Simulation summary

HSE06 gives a Sr dopant on a Hf site in m-HfO2 a distance from the Sr atom to its nearest neighbour, O (charge 0) of 2.26 Å, a displacement of the Sr atom from the lattice site (charge 0) of 0.18 Å, a distance from the Sr atom to its nearest neighbour, O (charge -2) of 2.26 Å and a displacement of the Sr atom from the lattice site (charge -2) of 0.09 Å.